First-principles data

- Cd5Mg2Te7 (R3m, rhombohedral): DFT-LDA calculated energy gap 0.8 eV
- CdCl3 (C2, monoclinic): optB88-vdW calculated energy gap 2.7 eV